Calculated properties

Task: estimate the r2SCAN+rVV10 result for a surface N atom (bonded to H and Si, and to Zr of the adsorbate; accepting an H bond from N, donating an H bond to N; 0.1 Å above the adsorbate-free surface's top heavy atom) beside the adsorbed product of the step N-H* + ZrCp(NMe2)3 → N-Zr(C5H5)(NMe2)2* + HNMe2 on β-Si3N4(0001) with 6.0 NH2 and 6.0 NH per nm² (coverage 0.67 per nm²) (remark: the product may have lower forms).
Answer: bond length N-H 1.03 Å, bond length N-Si 1.72 Å, bond length N-Zr (to the adsorbate) 2.11 Å, hydrogen-bond length from H to its acceptor (accepted from N) 2.37 Å and hydrogen-bond length from H to its acceptor (donated to N) 1.99 Å